Simulation summary

r²SCAN+U gives orthorhombic CrVO4 [Cmcm] a shear modulus of 63 GPa and a Young's modulus of 159 GPa.